{"formula": "BaSnHf2O6", "sg": "#25", "xc": "r²SCAN+rVV10", "remark": "doubtful", "hole mass (harmonic mean over directions) [m_e]": 2.058}
{"formula": "Ba2NbSnO6", "sg": "#123", "case": "+1.6% equibiaxial strain in (110)", "xc": "DFT-PBE", "energy relative to the unstrained cell [meV/atom]": 4.421, "mean in-plane stress, positive in tension [GPa]": 3.236}